| compound | symmetry | method | remark | result |
|---|---|---|---|---|
| CuAl2-type iron digermanide | - | r2SCAN | not an altermagnet | current spin polarization along the optimal direction 0.00 %; largest altermagnetic splitting between spin-up and spin-down bands 0.00 eV; average altermagnetic spin splitting 0.000 eV |
| cubic V2Ho2O7 | Fd-3m | r2SCAN | not an altermagnet | current spin polarization along the optimal direction 0.00 %; largest altermagnetic splitting between spin-up and spin-down bands 0.00 eV; average altermagnetic spin splitting 0.000 eV |
| hexagonal Al3NiY10 | P63/mmc | r2SCAN | not an altermagnet | current spin polarization along the optimal direction 0.00 %; largest altermagnetic splitting between spin-up and spin-down bands 0.00 eV; average altermagnetic spin splitting 0.000 eV |
| tetragonal Cr2Sr3O7 | I4/mmm | r2SCAN+U | not an altermagnet | current spin polarization along the optimal direction 0.00 %; largest altermagnetic splitting between spin-up and spin-down bands 0.00 eV; average altermagnetic spin splitting 0.000 eV |
| triclinic Gd4CaO7 | P-1 | r2SCAN | not an altermagnet | current spin polarization along the optimal direction 0.00 %; largest altermagnetic splitting between spin-up and spin-down bands 0.00 eV; average altermagnetic spin splitting 0.000 eV |
| rhombohedral Co12NdB6 | R-3m | r2SCAN | not an altermagnet | current spin polarization along the optimal direction 0.00 %; largest altermagnetic splitting between spin-up and spin-down bands 0.00 eV; average altermagnetic spin splitting 0.000 eV |
| cubic FeCu5O8 | F-43m | r2SCAN+U | not an altermagnet | current spin polarization along the optimal direction 0.00 %; largest altermagnetic splitting between spin-up and spin-down bands 0.00 eV; average altermagnetic spin splitting 0.000 eV |
| Mn2In2O7 | Fd-3m | r2SCAN | not an altermagnet | current spin polarization along the optimal direction 0.00 %; largest altermagnetic splitting between spin-up and spin-down bands 0.00 eV; average altermagnetic spin splitting 0.000 eV |
| triclinic Ti3Fe3Li4Sb2O16 | P1 | r2SCAN+U | not an altermagnet | current spin polarization along the optimal direction 0.00 %; largest altermagnetic splitting between spin-up and spin-down bands 0.00 eV; average altermagnetic spin splitting 0.000 eV |
| orthorhombic MoV3O6 | Pna21 | r2SCAN+U | not an altermagnet | current spin polarization along the optimal direction 0.00 %; largest altermagnetic splitting between spin-up and spin-down bands 0.00 eV; average altermagnetic spin splitting 0.000 eV |
| orthorhombic CoZrGe | Pnma | r2SCAN | - | current spin polarization along the optimal direction 17 %; largest altermagnetic splitting between spin-up and spin-down bands 0.42 eV; average altermagnetic spin splitting 0.044 eV; energy gain of the most stable altermagnetic configuration over the lowest non-altermagnetic one 6.7 meV per magnetic atom |
| pseudobrookite-type iron dititanate | - | r2SCAN+U | not an altermagnet | current spin polarization along the optimal direction 0.00 %; largest altermagnetic splitting between spin-up and spin-down bands 0.00 eV; average altermagnetic spin splitting 0.000 eV |
| orthorhombic Ru2CoCaB2 | Cmmm | r2SCAN | not an altermagnet | current spin polarization along the optimal direction 0.00 %; largest altermagnetic splitting between spin-up and spin-down bands 0.00 eV; average altermagnetic spin splitting 0.000 eV |
| rhombohedral VY3O6 | R-3 | r2SCAN+U | not an altermagnet | current spin polarization along the optimal direction 0.00 %; largest altermagnetic splitting between spin-up and spin-down bands 0.00 eV; average altermagnetic spin splitting 0.000 eV |
| σ-nickel(II) pyrophosphate | - | r2SCAN+U | not an altermagnet | current spin polarization along the optimal direction 0.00 %; largest altermagnetic splitting between spin-up and spin-down bands 0.00 eV; average altermagnetic spin splitting 0.000 eV |
| Ni2PtGa | P4/mmm | r2SCAN | not an altermagnet | current spin polarization along the optimal direction 0.00 %; largest altermagnetic splitting between spin-up and spin-down bands 0.00 eV; average altermagnetic spin splitting 0.000 eV |
| triclinic V2MgO2F6 | P1 | r2SCAN+U | not an altermagnet | current spin polarization along the optimal direction 0.00 %; largest altermagnetic splitting between spin-up and spin-down bands 0.00 eV; average altermagnetic spin splitting 0.000 eV |
| tetragonal Ir3Ni4 | I4/mmm | r2SCAN | not an altermagnet | current spin polarization along the optimal direction 0.00 %; largest altermagnetic splitting between spin-up and spin-down bands 0.00 eV; average altermagnetic spin splitting 0.000 eV |
| cubic AlNi6Mn | Fm-3m | r2SCAN | not an altermagnet | current spin polarization along the optimal direction 0.00 %; largest altermagnetic splitting between spin-up and spin-down bands 0.00 eV; average altermagnetic spin splitting 0.000 eV |
| rhombohedral AlFe3C | R-3m | r2SCAN | not an altermagnet | current spin polarization along the optimal direction 0.00 %; largest altermagnetic splitting between spin-up and spin-down bands 0.00 eV; average altermagnetic spin splitting 0.000 eV |
| rhombohedral SnMn2CeO6 | R3 | r2SCAN+U | not an altermagnet | current spin polarization along the optimal direction 0.00 %; largest altermagnetic splitting between spin-up and spin-down bands 0.00 eV; average altermagnetic spin splitting 0.000 eV |
| monoclinic V3SrO8 | C2/m | r2SCAN+U | not an altermagnet | current spin polarization along the optimal direction 0.00 %; largest altermagnetic splitting between spin-up and spin-down bands 0.00 eV; average altermagnetic spin splitting 0.000 eV |
| monoclinic Ni7Fe5 | C2/m | r2SCAN | not an altermagnet | current spin polarization along the optimal direction 0.00 %; largest altermagnetic splitting between spin-up and spin-down bands 0.00 eV; average altermagnetic spin splitting 0.000 eV |
| cubic V2SnO7 | Pa-3 | r2SCAN | not an altermagnet | current spin polarization along the optimal direction 0.00 %; largest altermagnetic splitting between spin-up and spin-down bands 0.00 eV; average altermagnetic spin splitting 0.000 eV |